Computed values

compound  space group  theory  computed min. direct gap [eV]  mass per unit volume [g/cc]
monoclinic KO₂H₃  P2₁/c  HSE06+D3  6.43  2.03